First-principles data

formation of [Sb(C2H4NO2)(OH)2(H2O)] from [Sb(OH)3] and C2H5NO2 in aqueous solution, ligand, in any protonation state: glycinate
functional: LC-ωPBE-D3(BJ)/SMD//B3LYP-D4 with no outer waters
remark: not checked against measurements, and ωB97M-V/SMD's mean absolute error on binding constants is 8.1 log units
logarithmic equilibrium constant log K at 25 °C: -3.3

gas-phase reaction Ir(dmap)3 + H2O → Ir(OH)(dmap)2 + Hdmap, dmap: 1-dimethylamino-2-propoxo
functional: transition-state theory on ωB97M-V//PBE0-D3(BJ)
remark: not checked against measurements; the saddle lies below the separated products; the barrier from the reactants' complex may be much higher
log10 of the pseudo-first-order rate constant in s⁻¹ at 100 Pa of co-reactant and 200 °C: 2.2
log10 of the pseudo-first-order rate constant in s⁻¹ at 100 Pa of co-reactant and 300 °C: 2.2
log10 of the pseudo-first-order rate constant in s⁻¹ at 100 Pa of co-reactant and 400 °C: 2.3

diamond cubic Si (Fd-3m), Br migration by the interstitial mechanism, path: the lowest for long-range travel, charge +1
functional: PBEsol
remark: a change of spin could lower the barrier
activation barrier for hopping: 1.56 eV

gas-phase dissociative ionization e⁻ + TiCl3(NHMe) → TiCl3⁺ + NHMe + 2 e⁻
functional: B2GP-PLYP-D3(BJ)//ωB97X-D3(BJ)
remark: not checked against measurements
thermochemical reaction threshold ΔE(0 K): 12.22 eV

m-ZrO2 (100) slab in vacuum (P21/c, 6 cation layers), with 2 adsorbed H2O per face in a 28 Å² surface unit cell
functional: LDA on r2SCAN+rVV10 geometries
remark: not checked against measurements
ΔE vs. bulk m-phase (P21/c) and free H2O at 0 K: -156.3 meV per cation

breaking of the Ge–H bond in GeF3-H by aqueous HF2⁻, 3 additional explicit water molecules, 1 M etchant, associative mechanism
functional: ωB97M-V/C-PCM//B3LYP-D4
remark: this method missed its lab check; no saddle was found, so a constrained structure stands in for it; in ωB97M-V/SMD it lies below a neighboring minimum, so is no barrier from that side
ΔG‡(TS1) vs. separated reactants (Ge–F formation, 25 °C): 35.0 kJ/mol

low-density a-InGaZnO4 (ρ = 4.75 g/cm³), O atom (bonded to 1 In, 1 Ga and 1 Zn; 2.89 Å from the defect) at interstitial H (charge -1; as H on metal; nearest metals Ga at 1.7 Å, Zn at 1.8 Å, Ga at 3.1 Å, In at 3.4 Å and In at 3.5 Å)
functional: HSE06 on r2SCAN geometries
remark: such values missed their lab check; a learned potential made the glass; usually not the lowest form at this charge
electric quadrupole coupling constant C_Q of the O-17 nucleus: 5.12 MHz

*Ti(NH)Cl3 → *TiNCl3 + *H on the N/Ti-terminated TiN(100) facet
functional: rev-vdW-DF2
remark: this method puts whole depositions too far uphill
reaction energy at infinite separation of the adsorbed species: 1.02 eV

zb-AlN supercell whose cation sublattice is 4.17% beryllium and whose anion sublattice is 4.17% oxygen, fully relaxed, single Al46Be2N46O2 SQS
functional: r2SCAN+rVV10
average volume per cation: 20.61 Å³

single Re atom on freestanding pristine monolayer 1T-PtSe2
functional: rev-vdW-DF2 on r2SCAN+rVV10 geometries
remark: not checked against measurements; may not be converged
cross-layer diffusion barrier from the global-minimum site: 1.00 eV

layered hexagonal (held flat) GaN with Y on 33.3% of the cation sites, stress-free, one quasi-random Ga32Y16N48 cell
functional: r2SCAN
remark: the same calculation in HSE06 missed its lab check
theoretical band gap (counting any defect levels): 1.58 eV

adsorbed CH3NC(CH3)O on Ru(10-11)
functional: rev-vdW-DF2
remark: this method missed its lab check
ΔE_form (ref. CH4(g), NH3(g), H2O(g), H2(g)): 1.45 eV

pristine MgO(100) surface, ligand transfer O* + NbF5 → O-NbF4* + F*, which hands F to a top Mg atom (originally bonded to 5 O), 1.41 nm² slab cell
functional: rev-vdW-DF2//r2SCAN+rVV10
remark: not checked against measurements; other bonds change too
E_rxn at the lowest-energy site found, separated reactants → product: -3.48 eV

substitutional Sb at the Ta site 4.2 Å below the Si-terminated TaSi2(10-12) surface
functional: r2SCAN+rVV10 on rescaled rev-vdW-DF2 geometries
remark: the same calculation in rev-vdW-DF2 missed its lab check on pure metals; metastable, as a structure with a displaced host atom lies lower
ΔE for host + SbH3(g) → host with Sb in place of one Ta + 3/2 H2(g) + Ta(s): 4.32 eV

Si–Si bond scission by HF2⁻ in water for the silicon model cluster Si(SiH3)(OH)2–SiH3, 3 additional explicit water molecules, 1 M etchant, associative mechanism
functional: ωB97M-V/C-PCM//B3LYP-D4
remark: this method missed its lab check; in ωB97M-V/SMD it lies below a neighboring minimum, so is no barrier from that side
Gibbs free energy of TS3 (H transfer) relative to the separated reactants at 25 °C: 33.9 kJ/mol

the transition state of the gas-phase ligand exchange Rh(MeCp)(chd) + AlH3 → RhH(chd) + AlH2(MeCp), singlet path, step 1 of 2; chd: 1,3-cyclohexadiene
functional: ωB97X-D3(BJ)
Al–C distance (bond formed in the reaction): 2.24 Å
MBO(Al–C) for the bond formed during the reaction: 0.50